DFT results

Ni2PtGa (P4/mmm) by r²SCAN -> absorption cross section per unit volume of a small sphere in water from 400 to 700 nm 14 μm²/μm³, absorption cross section per unit volume of a small sphere in water from 700 to 1350 nm 3.1 μm²/μm³
CoNiCuS4 (Imma) by r²SCAN -> absorption cross section per unit volume of a small sphere in water from 400 to 700 nm 15 μm²/μm³, absorption cross section per unit volume of a small sphere in water from 700 to 1350 nm 4.8 μm²/μm³
Cu<sub>2</sub>Pt<sub>2</sub>Pd (Cmmm, orthorhombic) by r²SCAN -> absorption cross section per unit volume of a small sphere in water from 400 to 700 nm 17 μm²/μm³, absorption cross section per unit volume of a small sphere in water from 700 to 1350 nm 3.0 μm²/μm³
Pt<sub>3</sub>Sm<sub>2</sub>Ge<sub>5</sub> (Ibam, orthorhombic) by r²SCAN -> absorption cross section per unit volume of a small sphere in water from 400 to 700 nm 14 μm²/μm³, absorption cross section per unit volume of a small sphere in water from 700 to 1350 nm 5.1 μm²/μm³
Sn<sub>2</sub>NiSr<sub>2</sub> (C2/m, monoclinic) by r²SCAN -> absorption cross section per unit volume of a small sphere in water from 400 to 700 nm 21 μm²/μm³, absorption cross section per unit volume of a small sphere in water from 700 to 1350 nm 7.8 μm²/μm³
SnLa<sub>4</sub>SeS<sub>2</sub> (P2/m, monoclinic) by r2SCAN+rVV10 -> absorption cross section per unit volume of a small sphere in water from 400 to 700 nm 21 μm²/μm³, absorption cross section per unit volume of a small sphere in water from 700 to 1350 nm 13 μm²/μm³
ScMgRh4Al2 (P4/mmm) by r²SCAN -> absorption cross section per unit volume of a small sphere in water from 400 to 700 nm 18 μm²/μm³, absorption cross section per unit volume of a small sphere in water from 700 to 1350 nm 5.7 μm²/μm³
Mg2ZrZn4 (Immm) by r²SCAN -> absorption cross section per unit volume of a small sphere in water from 400 to 700 nm 13 μm²/μm³, absorption cross section per unit volume of a small sphere in water from 700 to 1350 nm 3.8 μm²/μm³
SrCaNi2In4 (Amm2) by r²SCAN -> absorption cross section per unit volume of a small sphere in water from 400 to 700 nm 17 μm²/μm³, absorption cross section per unit volume of a small sphere in water from 700 to 1350 nm 7.1 μm²/μm³
GaRuLa (C2/m, monoclinic) by r²SCAN -> absorption cross section per unit volume of a small sphere in water from 400 to 700 nm 15 μm²/μm³, absorption cross section per unit volume of a small sphere in water from 700 to 1350 nm 6.4 μm²/μm³
SnIrYb (P-62m, hexagonal) by r²SCAN -> absorption cross section per unit volume of a small sphere in water from 400 to 700 nm 17 μm²/μm³, absorption cross section per unit volume of a small sphere in water from 700 to 1350 nm 5.6 μm²/μm³
LaPt2P2 (P4/nmm) by r²SCAN -> absorption cross section per unit volume of a small sphere in water from 400 to 700 nm 14 μm²/μm³, absorption cross section per unit volume of a small sphere in water from 700 to 1350 nm 7.4 μm²/μm³
In<sub>4</sub>Ag<sub>5</sub>Sr<sub>2</sub> (Fmmm, orthorhombic) by r²SCAN -> absorption cross section per unit volume of a small sphere in water from 400 to 700 nm 19 μm²/μm³, absorption cross section per unit volume of a small sphere in water from 700 to 1350 nm 4.6 μm²/μm³
La3Ni2Pd2Ge4 (Immm) by r²SCAN -> absorption cross section per unit volume of a small sphere in water from 400 to 700 nm 17 μm²/μm³, absorption cross section per unit volume of a small sphere in water from 700 to 1350 nm 8.1 μm²/μm³
NiMnSb<sub>2</sub> (P-3m1, trigonal) by r²SCAN -> absorption cross section per unit volume of a small sphere in water from 400 to 700 nm 17 μm²/μm³, absorption cross section per unit volume of a small sphere in water from 700 to 1350 nm 4.9 μm²/μm³
AuSr<sub>2</sub>Ba<sub>2</sub> (P4/mmm, tetragonal) by r²SCAN -> absorption cross section per unit volume of a small sphere in water from 400 to 700 nm 49 μm²/μm³, absorption cross section per unit volume of a small sphere in water from 700 to 1350 nm 8.6 μm²/μm³
Zn<sub>3</sub>Rh<sub>4</sub>Si (I4/mmm, tetragonal) by r²SCAN -> absorption cross section per unit volume of a small sphere in water from 400 to 700 nm 16 μm²/μm³, absorption cross section per unit volume of a small sphere in water from 700 to 1350 nm 7.6 μm²/μm³
SnIn<sub>4</sub>LaS<sub>8</sub> (R3m, rhombohedral) by r2SCAN+rVV10 -> absorption cross section per unit volume of a small sphere in water from 400 to 700 nm 6.3 μm²/μm³, absorption cross section per unit volume of a small sphere in water from 700 to 1350 nm 2.8 μm²/μm³
Zn<sub>4</sub>Pd<sub>3</sub>Sc<sub>2</sub> (C2/m, monoclinic) by r²SCAN -> absorption cross section per unit volume of a small sphere in water from 400 to 700 nm 17 μm²/μm³, absorption cross section per unit volume of a small sphere in water from 700 to 1350 nm 4.7 μm²/μm³
Sn<sub>3</sub>GaMg<sub>4</sub>Sr<sub>2</sub> (P-4m2, tetragonal) by r²SCAN -> absorption cross section per unit volume of a small sphere in water from 400 to 700 nm 11 μm²/μm³, absorption cross section per unit volume of a small sphere in water from 700 to 1350 nm 8.2 μm²/μm³
SrMgPt2Ga (I-4m2) by r²SCAN -> absorption cross section per unit volume of a small sphere in water from 400 to 700 nm 23 μm²/μm³, absorption cross section per unit volume of a small sphere in water from 700 to 1350 nm 6.8 μm²/μm³
Sr3MgO (Pm-3m) by r2SCAN+rVV10 -> absorption cross section per unit volume of a small sphere in water from 400 to 700 nm 30 μm²/μm³, absorption cross section per unit volume of a small sphere in water from 700 to 1350 nm 16 μm²/μm³
InPd<sub>8</sub>Te<sub>2</sub> (C2/m, monoclinic) by r²SCAN -> absorption cross section per unit volume of a small sphere in water from 400 to 700 nm 19 μm²/μm³, absorption cross section per unit volume of a small sphere in water from 700 to 1350 nm 4.1 μm²/μm³
Y2CH2 (P-3m1) by r²SCAN -> absorption cross section per unit volume of a small sphere in water from 400 to 700 nm 16 μm²/μm³, absorption cross section per unit volume of a small sphere in water from 700 to 1350 nm 3.7 μm²/μm³